* calcium molybdenum oxide CaMo2O7 (space group P21): r2SCAN meta-GGA upper bound on the polarization switching barrier 26.5 meV per atom, polar well depth ΔE per atom (upper bound) 10.3 meV per atom, upper bound on the ideal switching field 170 MV/cm, E_nonpolar − E_polar 10.3 meV per atom